Crystal, Symmetry, Functional, Result
Sr2CoTiO6, "P4/mmm, No. 123", r²SCAN+U, magnitude of C_Q(Co) 142 MHz; highest Co NQR frequency 30.5 MHz; main component V_zz of the EFG tensor at Ti 2.38 ×10²¹ V/m²; quadrupole asymmetry parameter for titanium 0.00; magnitude of C_Q(Ti) 14.2 MHz; highest Ti NQR frequency 3.05 MHz
TaFeIrPt, Pmmm, r²SCAN, ⟨ε_2^inter⟩ (800–2500 nm) 21
Zr6InC, R-3, r²SCAN, "unscreened plasma frequency 2.05 eV; Fermi-surface rms average of v_F 2.46 ×10⁵ m/s; λ × ρ_0 30.9 ×10⁻¹⁶ Ω m²; minimum plasma energy ħω_p 2.01 eV; ω_p,max 2.14 eV; ρλ product along the best axis 28.9 ×10⁻¹⁶ Ω m²"
CdGaBrCl4, "C2/m, No. 12", r²SCAN+rVV10, mean atoms-in-molecules (AIM) basin volume for Cd 20.3 Å3; mean atoms-in-molecules (AIM) basin volume for Ga 11.2 Å3; mean atoms-in-molecules (AIM) basin volume for Br 38.0 Å3; mean atoms-in-molecules (AIM) basin volume for Cl 34.0 Å3
Pt3Te8, R-3, r²SCAN+rVV10, 5d-projected local density of states at the Fermi level per eV per platinum atom 0.37; 5s-projected local density of states at the Fermi level per eV per tellurium atom 0.037; 5p-projected local density of states at the Fermi level per eV per tellurium atom 0.49
UBr2Cl, Cmcm, r²SCAN+rVV10, effective mass of electrons in the layer plane 0.50 m_0; electron DOS mass m_de 0.52 m_0; 300 K effective density of conduction-band states N_C 9.5e+18 cm⁻³; ΔE to next CB (same spin) 0.17 eV; energy of the opposite-spin conduction band minimum above the CBM 0.72 eV; hole effective mass 2.1 m_0
Hf5Ga, Cmmm, r²SCAN, average volume per atom 20.7 Å³ per atom
HfVF6, "Fm-3m, No. 225", r²SCAN+U, ΔE_hull 0.0 meV atom⁻¹; ρ 4.22 g/cc; E_form (SOC) -3.680 eV per atom
RbPdH, "Cmcm, No. 63", r²SCAN, mean atoms-in-molecules (AIM) basin volume for Rb 30.8 Å3; mean atoms-in-molecules (AIM) basin volume for Pd 32.5 Å3; mean atoms-in-molecules (AIM) basin volume for H 9.0 Å3
ordered Rb0.5K1.5AuBi, "Pm, No. 6", r²SCAN+rVV10, mean atoms-in-molecules (AIM) basin volume for Rb 30.5 Å3; mean atoms-in-molecules (AIM) basin volume for K 24.4 Å3; mean atoms-in-molecules (AIM) basin volume for Au 37.5 Å3; mean atoms-in-molecules (AIM) basin volume for Bi 51.6 Å3
Y4Sc3S8, C2/m, r²SCAN, shear modulus 56.2 GPa; Young's modulus 138 GPa; Poisson's ratio 0.23; ρ 3.97 g/cc; bulk modulus 85.6 GPa; Ranganathan–Ostoja-Starzewski anisotropy index 0.72
Sr3Pd2Pt7, "R-3m, No. 166", r²SCAN, average volume per atom 19.2 Å³ per atom
BaTi2(P2O7)2, C2/c, r²SCAN+U, bulk modulus 61 GPa
CsSmTiS4, "P21/m, No. 11", r²SCAN+rVV10, main component V_zz of the EFG tensor at Cs 5.69 ×10²¹ V/m²; quadrupole asymmetry parameter for cesium 0.78; magnitude of C_Q(Cs) 0.472 MHz; highest Cs NQR frequency 0.095 MHz; main component V_zz of the EFG tensor at Ti -3.15 ×10²¹ V/m²; quadrupole asymmetry parameter for titanium 0.58
Li2MgPdO4, "P2/m, No. 10", r²SCAN shifted to the HSE06 gap, calculated absorption onset relative to the band gap 0.38 eV; threshold energy for direct absorption of 10 per micrometer 3.46 eV; coefficient of direct absorption for 589 nm light 0.00 per μm; ideal PCE at 0.5 μm absorber thickness (direct transitions only) 4.6 %
Rb2SrCdP2, "Pmc21, No. 26", HSE, calculated minimum vertical gap between the valence and conduction bands 1.26 eV; calculated E_g (with SOC) 1.24 eV
SrSb2, "Pnma, No. 62", r²SCAN+rVV10, occupation n_5s per Sb atom 1.8; band center ε_5s − E_F of occupied Sb states -9.49 eV; occupation n_5p per Sb atom 3.8; band center ε_5p − E_F of occupied Sb states -2.82 eV
Sr2AgZn4Al3, P-4m2, r²SCAN, mean atoms-in-molecules (AIM) basin volume for Sr 19.5 Å3; mean atoms-in-molecules (AIM) basin volume for Ag 23.6 Å3; mean atoms-in-molecules (AIM) basin volume for Zn 23.4 Å3; mean atoms-in-molecules (AIM) basin volume for Al 18.0 Å3
SrPd3In2, "P63/mmc, No. 194", r²SCAN, mean net atomic charge of Sr from Bader analysis 1.40 e; mean net atomic charge of Pd from Bader analysis -0.75 e; mean net atomic charge of In from Bader analysis 0.42 e
NaTlIBr, R3m, r²SCAN+rVV10 shifted to the HSE06 gap, threshold energy for direct absorption of 1 per micrometer 3.97 eV; calculated absorption onset relative to the band gap 0.59 eV; threshold energy for direct absorption of 10 per micrometer 4.09 eV; coefficient of direct absorption for 589 nm light 0.00 per μm; ideal PCE at 0.5 μm absorber thickness (direct transitions only) 0.1 %
Hf2Pd2GaSb, "I-42d, No. 122", r²SCAN, K/μ 2.28; v_l 4.55 km s⁻¹; transverse acoustic velocity 2.39 km s⁻¹; Debye-averaged speed of sound 2.68 km s⁻¹; θ_Debye 293 K; minimum phonon thermal conductivity 0.70 W/(m K)
LaCu3Te3, "R-3, No. 148", r²SCAN+rVV10, splitting of the top two valence bands 0.00 eV
Fe8Sn, "I4/mmm, No. 139", r²SCAN, mean atoms-in-molecules (AIM) basin volume for Fe 12.4 Å3; mean atoms-in-molecules (AIM) basin volume for Sn 17.4 Å3
TaRhPtCu, "I-4m2, No. 119", r²SCAN, interband contribution to ε_2 at 0.5 eV 3.3; interband contribution to ε_2 at 0.75 eV 5.1; interband contribution to ε_2 at 1 eV 19; interband contribution to ε_2 at 1.25 eV 22; interband contribution to ε_2 at 1.5 eV 23; interband contribution to ε_2 at 2 eV 22